Computed values

Q: What does DFT-PBEsol give for tetragonal YScN2 [P4/mmm, No. 123]?
A: The V/N is 12.8 Å³/atom.

Task: estimate the MACE-MPA-0+D3(BJ) (machine-learned potential) result for orthorhombic ordered Ba0.5Ca0.5TiO3 [Imm2, No. 44] ((001)-plane biaxial strain: -2%).
Answer: V/N 11.9 Å³/atom